Simulation summary

- MoVS2Se2 [P3m1, No. 156], at 3 GPa: HSE12s net magnetic moment μ 0.2 Bohr magnetons per atom
- CuInGeO4 [I-4, No. 82]: HSE06 hybrid DFT (remark: doubtful) calculated lowest direct bandgap 0.987 eV